Calculations on a neutral palladium vacancy in F3Pd (R-3c) (palladium-rich, 32 atoms/cell) with PET-OMAD-S (machine-learned potential) yield an energy of formation of 3.3 eV. Calculations on the (001) surface of Na4UO5 (I4/m) (6.9 Å film) with DFT-r2SCAN yield a surface energy σ of 0.6 J m-2.